First-principles data

[PBEsol] Ir4P4Se3S (space group R3): computed lowest direct bandgap = 1.968 eV
[HSE12s] In8Al2P8BiSb (space group Pm): computed lowest direct bandgap = 0.566 eV
[r²SCAN+D3(BJ)] Mg2SnSiN4 (space group I-4), biaxially strained by -1.5% in the (001) plane: computed lowest direct bandgap = 2.973 eV
[PBEsol] PbBi2O6 (lead bismuth oxide) (space group P-31m): computed lowest direct bandgap = 0.941 eV
[PBEsol] UCdO4 (space group R-3m), +3% biaxial strain in the (0001) plane: computed lowest direct bandgap = 2.137 eV
[SOGGA11-X] Bi2AlS4I (space group C2/m), +2% biaxial strain in the (001) plane: computed lowest direct bandgap = 3.917 eV, median optical transition energy E_med = 6.484 eV
[HSE06] Be3Zn3SeTe5 (space group P3m1): computed lowest direct bandgap = 1.918 eV, harmonic mean of the directional hole effective masses = 0.363 mₑ
[LAK] BaAl2ZrO6 (barium aluminum zirconium oxide) (space group P4/mmm): computed lowest direct bandgap = 2.560 eV
[r²SCAN+D3(BJ)] SnGeBi4Se8, sheet (remark: doubtful: the gap is so narrow that the bands may be crossed or inverted): computed lowest direct bandgap = 0.388 eV
[MN15] BeHg3S4 (space group R3m): computed lowest direct bandgap = 2.453 eV
[HSE06+D3] COSe (space group R3m), pressure: 2 GPa: computed lowest direct bandgap = 5.076 eV, harmonic mean of the directional hole effective masses = 1.850 mₑ
[evGW0@PBEsol] h-tungsten trioxide (space group P6/mmm): computed lowest direct bandgap = 2.357 eV; vs measured: WO3 (P21/c): smallest direct gap 3.5 eV (direct optical gap, photoelectrochemical)